RuCoSi2 (space group P4/mmm) by DFT (PBEsol) → lowest Γ-point phonon frequency excluding acoustic modes (imaginary reported as negative) 133.8 cm⁻¹
In3BAs3Bi (space group Amm2) by PET-OMat-S (machine-learned potential) → lowest Γ-point phonon frequency excluding acoustic modes (imaginary reported as negative) 17.89 cm⁻¹